Simulation summary

When TeSe$_{2}$ (C2) is calculated with a photovoltaic cell's simulation (drift-diffusion, with HSE06's gap and AMSET on r2SCAN's bands), the η$_{PV}$ (520 nm laser illumination) is 24.1 %, the FF (laser, λ = 520 nm) is 79 %, the I$_{sc}$ per watt of incident laser power at 520 nm is 419 mA/W and the Voc (520 nm laser) is 0.73 V.

We ran a photovoltaic cell's simulation (drift-diffusion, with HSE06's gap and AMSET on r2SCAN's bands) on clinohedrite (CaZnSiO$_{4}$·H$_{2}$O) and found that its η$_{PV}$ (520 nm laser illumination) is 0.00 %.

When LiSi$_{3}$P$_{3}$ (Pmc2$_{1}$) is calculated with a photovoltaic cell's simulation (drift-diffusion, with HSE06's gap and AMSET on r2SCAN's bands), the η$_{PV}$ (520 nm laser illumination) is 32.8 %, the FF (laser, λ = 520 nm) is 77 %, the I$_{sc}$ per watt of incident laser power at 520 nm is 406 mA/W and the Voc (520 nm laser) is 1.05 V.

We ran a photovoltaic cell's simulation (drift-diffusion, with HSE06's gap and AMSET on r2SCAN's bands) on ScAlTe3 (Cmc21) and found that its η$_{PV}$ (520 nm laser illumination) is 24.5 %, its FF (laser, λ = 520 nm) is 79 %, its I$_{sc}$ per watt of incident laser power at 520 nm is 412 mA/W and its Voc (520 nm laser) is 0.75 V.